First-principles data

Q: What does r²SCAN with independent particles and r²SCANh's gap, where absorption reaches 1 per μm give for Ca₈Ge₁₅O₄₀Pt (space group P2, no. 3) (gap: own, wavelength: 589, thickness: 500) (remark: by direct transitions alone, 0.38 eV above the indirect gap)?
A: The E(α = 1 μm⁻¹) is 4.38 eV.